Calculated properties

methylated amorphous SiO2 with 2.8 Si-CH3/nm² and 1.4 OH/nm² (model of SiOCH), tetrakis(dimethylamido)hafnium adsorbed on a full inhibitor layer of acetic acid (bound by AcOH + OH* → C2H3O2* + H2O; 0.7 per nm²), 1.45 nm² cell
functional: ωB97M-V//r2SCAN+rVV10
remark: not checked against measurements; one patch of a glass that a learned potential made; the slab may have a lower form
molecular ΔE_ads (negative for binding): -0.90 eV

elementary step Al(CH3)3Cl* → Al(CH3)2Cl* + CH3* on RhAl(110) with mixed Al/Rh termination
functional: harmonic transition-state theory on RPBE//rev-vdW-DF2
log10 of the backward rate constant in site⁻¹ s⁻¹ at 300 °C and unit coverages: 5.9

gas-phase EI fragmentation pathway N2H2 + e⁻ → N2H + H⁺ + 2e⁻, parent molecule: diazene
functional: r2SCAN-D4//ωB97X-D3(BJ)
thermodynamic threshold energy at 0 K: 16.04 eV

amorphous InGaZnO4 of low density (4.75 g/cm³), O atom (bonded to 2 In and 1 Ga at 1.82 to 2.22 Å) (the lower in coupling of 2 such), defect-free, quenched sample 2
functional: r2SCAN with semicore states
remark: such values missed their lab check; a learned potential made the glass; the sign means little, as η is near 1
C_Q(¹⁷O): -3.47 MHz

an isolated pair of neutral He and Br atoms, lowest electronic state found, spin-unrestricted
functional: scalar-relativistic r2SCAN
spin-squared expectation value ⟨S²⟩ at 0.7 Å: 0.75
spin-squared expectation value ⟨S²⟩ at 0.8 Å: 0.75
spin-squared expectation value ⟨S²⟩ at 0.9 Å: 0.75
spin-squared expectation value ⟨S²⟩ at 1 Å: 0.75
spin-squared expectation value ⟨S²⟩ at 1.1 Å: 0.75
spin-squared expectation value ⟨S²⟩ at 1.2 Å: 0.75

gas-phase reaction cyclo[CH2CH2CH2CH2CHCH] → chd + H2, chd: 1,3-cyclohexadiene
functional: r2SCAN-D4//PBE0-D3(BJ)
remark: not checked against measurements
298 K enthalpy of reaction: 113.7 kJ mol⁻¹

an O vacancy near the interface of orthorhombic Hf0.5Zr0.5O2(100) on amorphous SiO2, 0.3 Å into the orthorhombic Hf0.5Zr0.5O2 from interface 1, total charge 0, reaction: the O vacancy + H2 → 2 H on its cations
functional: HISS + transition-state theory with a kT/h prefactor
remark: one path at one site in one model; the bonds that change differ from those named; the reactants have a lower arrangement; not checked against measurements
log10 of the ZPE-corrected forward rate constant in s⁻¹ at 125 °C: 1.5
log10 of the ZPE-corrected forward rate constant in s⁻¹ at 400 °C: 6.4

H interstitial in amorphous Ga-Zn-O (Ga:Zn = 5:1), charge +1, as a hydroxyl whose O is bonded to Ga at 2.00 Å, Ga at 2.03 Å, Ga at 2.08 Å, with the next O 1.59 Å from H
functional: r²SCAN
remark: a learned potential made the glass; this method's wavenumbers just missed their lab check
calculated harmonic O-H stretch frequency: 2975 cm⁻¹
interatomic distance of the O–H bond: 1.000 Å
Bader net charge on hydrogen: 0.64 e

an O vacancy with added N near the interface of monoclinic HfO2(001) on amorphous SiO2, 0.2 Å into the monoclinic HfO2 from interface 1
functional: HSE06
remark: one site in one model; the defect moves or rebonds away from this site; not checked against measurements
binding energy (positive if bound) relative to a free N atom (Fermi level at mid-gap of monoclinic HfO2): 2.67 eV

F–Si(100)(2×1) with one Si–F bond per dimer atom, surface F atom (bonded to Al of the adsorbate; 1.0 Å below the adsorbate-free surface's top heavy atom) beside reacted AlMe3 (split into C2H6AlF (with F from the slab, on F) and CH3 (on Si)), coverage 0.85 per nm²
functional: r2SCAN ΔSCF on r2SCAN+rVV10 geometries
remark: its lab check passed, but had no case like this; other products may be lower
BE(F 1s) relative to E_vac of the surface prior to adsorption (single-line experimental calibration): 690.68 eV

oxygen vacancy near the a-HfO2/a-InGa3Zn2O8 interface, 2.5 Å into the amorphous InGa3Zn2O8 from interface 1, at a site bonded to 2 Ga + 1 In
functional: r²SCAN
remark: one site in one model; one charge is only metastable; the glass itself may hold the carrier; includes a wider rearrangement of the stack; not converged with the cell's size; a lower structure may be missing; the same calculation in HSE06 missed its lab check
+2/+1 CTL referenced to the VBM of amorphous InGa3Zn2O8: 2.27 eV

Pca2₁ ZrO2 with 25% Ti on the cation sites, stress-free, one quasi-random Zr24Ti8O64 cell
functional: LDA
remark: not checked against measurements
average ion-clamped dielectric constant ε∞: 6.07

fourth transition state in the aqueous cleavage of the Si-N bond of Si(NH2)2F-NHSiH3 (a cluster model of silicon nitride) by water, 3 further explicit waters, in pure water, associative path; at this point: H transfer
functional: B3LYP-D4/C-PCM
silicon–nitrogen separation along the bond to the leaving group: 1.982 Å
magnitude of the imaginary wavenumber: 770 cm⁻¹

polar orthorhombic (Pca21) HfO2 with Y on 3.12% of the cation sites and Nb on 3.12% of the cation sites, stress-free, one quasi-random Hf30YNbO64 cell, uniform polarization reversal with the polar and spacer layers swapping roles
functional: r²SCAN
remark: not checked against measurements
total energy change on polarization reversal with the dopant configuration frozen: 0.5 meV per formula unit
spontaneous polarisation along c, taken as half the switched charge: 51.8 μC/cm²

planar-constrained hexagonal h-AlN with 4.17% of the cations replaced by B, clamped to the wurtzite phase's (0001) plane at +3% biaxial strain, one quasi-random Al46B2N48 cell
functional: r2SCAN+rVV10
Q_Bader(Al), mean: 2.53 e
Q_Bader(B), mean: 2.27 e
Q_Bader(N), mean: -2.52 e

gas-phase reaction Fe(C6H6)(chd) → Fe(C6H6) + chd, chd: 1,3-cyclohexadiene
functional: a collision-limit estimate on PBE0-D3(BJ)
remark: not checked against measurements; the functionals disagree widely
upper bound on log10(k∞/s⁻¹) at 200 °C: -2.9
upper bound on log10(k∞/s⁻¹) at 300 °C: 1.1
upper bound on log10(k∞/s⁻¹) at 400 °C: 3.9